First-principles data

orthorhombic MgIn2Ga in Pmm2 was studied in r²SCAN, where its magnetization M equals 0.00 Bohr magnetons per atom.

Within r²SCAN+rVV10, HfInBiSe in C2/c is found to have a magnetization M of 0.00 Bohr magnetons per atom.

monoclinic ScAlZrSe5 in C2/m was studied in r²SCAN+rVV10, where its magnetization M equals 0.00 Bohr magnetons per atom.

Within r²SCAN, tetragonal MnPt2 in I4/mmm is found to have a magnetization M of 0.00 Bohr magnetons per atom.

orthorhombic Mg2IrO4 in Imma was studied in r²SCAN, where its magnetization M equals 0.00 Bohr magnetons per atom.

tetragonal V2FeIr in P4/mmm was studied in r²SCAN, where its magnetization M equals 0.13 Bohr magnetons per atom.

Within r²SCAN, monoclinic TaCo4Ge4 in P2_1 is found to have a magnetization M of 0.00 Bohr magnetons per atom.

Within r²SCAN+U, CoFe3In4O12 in P63/mmc (remark: the magnetic order is undecided) is found to have a magnetization M of 0.00 Bohr magnetons per atom.

Within r²SCAN, orthorhombic GeS3 in Pna2_1 is found to have a magnetization M of 0.00 Bohr magnetons per atom.

GeWO5 in P21 was studied in r²SCAN+rVV10, where its magnetization M equals 0.00 Bohr magnetons per atom.

triclinic ZnGa2HfS6 in P-1 was studied in r²SCAN+rVV10, where its magnetization M equals 0.00 Bohr magnetons per atom.

Within r²SCAN, triclinic Cu2RhTiO6 in P-1 is found to have a magnetization M of 0.08 Bohr magnetons per atom.

Within r²SCAN, orthorhombic Re2Ru3Ir7 in Amm2 is found to have a magnetization M of 0.00 Bohr magnetons per atom.

orthorhombic NaTiHg in Pmmn was studied in r²SCAN, where its magnetization M equals 0.04 Bohr magnetons per atom.

TlBiO4 in Fdd2 was studied in r²SCAN, where its magnetization M equals 0.00 Bohr magnetons per atom.

monoclinic Rb2PdCr2Te4 in Pm was studied in r²SCAN+rVV10 (remark: the magnetic order is undecided), where its magnetization M equals 0.68 Bohr magnetons per atom.